In the lab, MgCO3 (R-3c) at ambient pressure shows a Debye temperature of 746.8 K (single crystal, 298 K, from elastic constants, Hill average from single-crystal elastic constants, ultrasonic pulse). In the lab, MgCO3 (calcite type, R-3c) at ambient pressure shows a Poisson's ratio of 0.251 (298 K, Hill average of single-crystal stiffnesses, ultrasonic pulse) and a transverse speed of sound of 4.751 km/s (298 K, Hill average from measured single-crystal stiffnesses, ultrasonic pulse). In the lab, MgCO3 (magnesite, R-3c) at ambient pressure shows a C44 of 54.8 GPa (298 K) and a longitudinal speed of sound of 8.2 km/s. With PET-OMAD-S (machine-learned potential), we obtain for magnesite (MgCO3) (space group R-3c) (at 10 GPa) an elastic stiffness constant C44 of 73.53 GPa, a polycrystalline Poisson's ratio ν (Hill average) of 0.272, a longitudinal sound speed in the polycrystalline material of 9.142 km s⁻¹, a shear sound speed (polycrystalline) of 5.120 km s⁻¹ and an elastic Debye temperature θD of 827.8 K.
Calculations on W2HfSi2C5 (space group P3m1) with PET-MAD-S 1.6 (machine-learned potential) yield an elastic stiffness constant C44 of 61.31 GPa, a polycrystalline Poisson's ratio ν (Hill average) of 0.328, a longitudinal sound speed in the polycrystalline material of 5.933 km s⁻¹, a shear sound speed (polycrystalline) of 2.999 km s⁻¹ and an elastic Debye temperature θD of 432.2 K.
Calculations on HfTiIn (space group P4/nmm) with PET-OMat-S (machine-learned potential) yield an elastic stiffness constant C44 of 6.99 GPa and a polycrystalline Poisson's ratio ν (Hill average) of 0.387.
Calculations on NaTlSe2 (space group P-6m2) with WC yield an elastic stiffness constant C44 of 15.63 GPa, a polycrystalline Poisson's ratio ν (Hill average) of 0.332, a longitudinal sound speed in the polycrystalline material of 2.836 km s⁻¹, a shear sound speed (polycrystalline) of 1.421 km s⁻¹ and an elastic Debye temperature θD of 155.9 K.
With PET-MAD-S 1.6 (machine-learned potential), we obtain for In2Ga3Al2P7 (space group R3m) an elastic stiffness constant C44 of 36.22 GPa, a polycrystalline Poisson's ratio ν (Hill average) of 0.264, a Vickers hardness (empirical model) of 6.294 GPa, a longitudinal sound speed in the polycrystalline material of 5.807 km s⁻¹, a shear sound speed (polycrystalline) of 3.289 km s⁻¹ and an elastic Debye temperature θD of 389.5 K.
Calculations on Zn2SnS2Se (space group P3m1) with r²SCAN (remark: doubtful: the cell is unstable against strain in DFT) yield an elastic stiffness constant C44 of 3.17 GPa and a polycrystalline Poisson's ratio ν (Hill average) of 0.298.
With SevenNet-l3i5 (machine-learned potential), we obtain for Lu2OSeF2 (space group R-3m) an elastic stiffness constant C44 of 49.44 GPa, a polycrystalline Poisson's ratio ν (Hill average) of 0.324, a longitudinal sound speed in the polycrystalline material of 4.426 km s⁻¹, a shear sound speed (polycrystalline) of 2.256 km s⁻¹ and an elastic Debye temperature θD of 306.3 K.
With PET-OMat-S (machine-learned potential), we obtain for PdRhIn2 (space group P4/mmm) an elastic stiffness constant C44 of 57.53 GPa, a polycrystalline Poisson's ratio ν (Hill average) of 0.370, a longitudinal sound speed in the polycrystalline material of 4.080 km s⁻¹, a shear sound speed (polycrystalline) of 1.853 km s⁻¹ and an elastic Debye temperature θD of 239.5 K.
With GGA-PBEsol, we obtain for LiTaOsGe (space group F-43m) an elastic stiffness constant C44 of 131.6 GPa, a polycrystalline Poisson's ratio ν (Hill average) of 0.309, a longitudinal sound speed in the polycrystalline material of 4.957 km s⁻¹, a shear sound speed (polycrystalline) of 2.604 km s⁻¹ and an elastic Debye temperature θD of 358.6 K.
Calculations on Ca4PdZn (space group P4/mmm) with PET-OMat-S (machine-learned potential) yield an elastic stiffness constant C44 of 15.48 GPa, a polycrystalline Poisson's ratio ν (Hill average) of 0.259, a longitudinal sound speed in the polycrystalline material of 3.863 km s⁻¹, a shear sound speed (polycrystalline) of 2.203 km s⁻¹ and an elastic Debye temperature θD of 235.9 K.
Calculations on YMgPd6 (space group P4/mmm) with PET-MAD-S 1.6 (machine-learned potential) yield an elastic stiffness constant C44 of 66.20 GPa, a polycrystalline Poisson's ratio ν (Hill average) of 0.335, a longitudinal sound speed in the polycrystalline material of 4.404 km s⁻¹, a shear sound speed (polycrystalline) of 2.195 km s⁻¹ and an elastic Debye temperature θD of 289.6 K.
With PET-MAD-S 1.6 (machine-learned potential), we obtain for FrKAg2Te2 (space group P-3m1) an elastic stiffness constant C44 of 10.73 GPa, a polycrystalline Poisson's ratio ν (Hill average) of 0.262, a longitudinal sound speed in the polycrystalline material of 2.700 km s⁻¹, a shear sound speed (polycrystalline) of 1.534 km s⁻¹ and an elastic Debye temperature θD of 154.2 K.